DFT results

We ran PBEsol on MnCo2Pd5 (Pm) and found that its mean distance from the Mn site to its 12 nearest neighbours is 2.675 Å.
When FeMn₂Ni (#10) is calculated with PBEsol (remark: doubtful), the mean distance from the Mn site to its 12 nearest neighbours is 2.467 Å.
We ran PBE on Fe₂MnNi (#10) (remark: not the ground state) and found that its mean distance from the Mn site to its 12 nearest neighbours is 2.486 Å.